DFT results

[PBEsol] ordered Pb2SnSTe1.5Se0.5 (space group No. 38) (remark: doubtful: the cell and its end members may not have kept one structure): alloy formation enthalpy from the I4/mmm parent compounds Pb2SnSSe2 and Pb2SnSTe2 = 10.05 meV atom⁻¹